Simulation summary

Hf2VS3Se3 (P3m1) by r2SCAN+rVV10 => total magnetic moment per atom 0.12 Bohr magnetons per atom
VClBr3 (Pmn2_1, #31), external pressure of 1 GPa by rVV10 => total magnetic moment per atom 0.20 Bohr magnetons per atom
Gd2Cu2GeSn (P-6m2, #187) by HSE06 hybrid DFT => total magnetic moment per atom 2.37 Bohr magnetons per atom
Mn3HgTe4 (manganese mercury telluride) (P1, #1), +1.5% [010] uniaxial strain by DFT (PBEsol) => total magnetic moment per atom 0.00 Bohr magnetons per atom
InGeCrF6 (P3, #143), -0.75% [11-20] uniaxial strain by TPSSh => total magnetic moment per atom 0.33 Bohr magnetons per atom
ZnGdPtGe2 (zinc gadolinium platinum germanide) (I-4m2, #119), constrained to the MgGdPtGe2 lattice by HSE06 hybrid DFT => total magnetic moment per atom 1.42 Bohr magnetons per atom
Mn4Al3In intermetallic (I4/mmm, #139) by DFT (PBEsol) => total magnetic moment per atom 1.19 Bohr magnetons per atom
MnNi7 intermetallic (Fm-3m, #225) by r2SCAN meta-GGA => total magnetic moment per atom 1.06 Bohr magnetons per atom
NiZrF6 (nickel zirconium fluoride) (Fm-3m, #225), -1.5% biaxial strain parallel to (001) by PBE0-1/3 => total magnetic moment per atom 0.25 Bohr magnetons per atom
IrCo2Al3 (P4/mmm) by PBEsol+SOC => total magnetic moment per atom 0.05 Bohr magnetons per atom
Cr2InGaO8 (chromium indium gallium oxide) (Imm2, #44), constrained to the Mo2InGaO8 lattice by r2SCAN meta-GGA => total magnetic moment per atom 0.17 Bohr magnetons per atom
Ta2Ti3C2N3 (P3m1), on the lattice of Ta2Mo3C2N3 by DFT (PBEsol) => total magnetic moment per atom 0.06 Bohr magnetons per atom
AuNiO2 (gold nickel oxide) (R-3m, #166) by r2SCAN meta-GGA => total magnetic moment per atom 0.25 Bohr magnetons per atom
In2CuO4 (P4/ncc), on the lattice of Bi2CuO4 by r2SCAN meta-GGA => total magnetic moment per atom 0.14 Bohr magnetons per atom
perovskite YRuO3, biaxially strained by +2.4% in the (010) plane, cell otherwise fixed by DFT (PBEsol) => total magnetic moment per atom 0.19 Bohr magnetons per atom
double perovskite Ba2ErBiO6, constrained to the Ba2ErSbO6 lattice by LDA+U => total magnetic moment per atom 0.30 Bohr magnetons per atom
AlCoCuNi (Pmmm) by HSE06 hybrid DFT => total magnetic moment per atom 0.42 Bohr magnetons per atom
IrRuNi2Si2 (iridium ruthenium nickel silicide) (P4mm, #99) by PBEsol+SOC => total magnetic moment per atom 0.04 Bohr magnetons per atom
Nb3CrC4 (Pm-3m), +2% biaxial strain in the (001) plane by LAK => total magnetic moment per atom 0.31 Bohr magnetons per atom
VFe2ZnN (P4/mmm) by r2SCAN+SOC (remark: not the ground state) => total magnetic moment per atom 1.15 Bohr magnetons per atom
BaCo2O6 (barium cobalt oxide) (P-31m, #162) by DFT (PBEsol) => total magnetic moment per atom 0.44 Bohr magnetons per atom
CaRh2O6 (calcium rhodium oxide) (P-31m, #162) by r2SCAN+SOC => total magnetic moment per atom 0.44 Bohr magnetons per atom
Cu2NiSiO4 (P2/m, #10), +0.8% [001] uniaxial strain by DFT (PBEsol) => total magnetic moment per atom 0.25 Bohr magnetons per atom
MnSnF6 (manganese tin fluoride) (Fm-3m, #225) by MGGAC (remark: not the ground state) => total magnetic moment per atom 0.63 Bohr magnetons per atom
Ti5Co intermetallic (P4/mmm, #123) by r2SCAN meta-GGA => total magnetic moment per atom 0.06 Bohr magnetons per atom
CuAu-I-type PtMn, -0.8% [001] uniaxial strain by r2SCAN+rVV10 => total magnetic moment per atom 0.00 Bohr magnetons per atom
Mn2AlSi2 (manganese aluminum silicide) (P-3m1, #164) by r2SCAN+SOC (remark: not the ground state) => total magnetic moment per atom 0.92 Bohr magnetons per atom
Fe3Al (Fm-3m), +1% biaxial strain in the (001) plane by TASK => total magnetic moment per atom 1.95 Bohr magnetons per atom; vs expt.: unstrained Fe3Al (Fm-3m): saturation moment per atom 1.3 μB
MnPd2In (Fm-3m), -1.5% biaxial strain in the (001) plane by r2SCAN+SOC => total magnetic moment per atom 1.11 Bohr magnetons per atom
LaPdMnGe2 (lanthanum palladium manganese germanide) (I-4m2, #119), +1% biaxial strain parallel to (110) by DFT-LDA => total magnetic moment per atom 0.74 Bohr magnetons per atom
AuCoPd2As2 (gold cobalt palladium arsenide) (P-4m2, #115) by DFT (PBEsol) => total magnetic moment per atom 0.22 Bohr magnetons per atom
DySBr (Pmmn, #59) by rVV10 => total magnetic moment per atom 1.67 Bohr magnetons per atom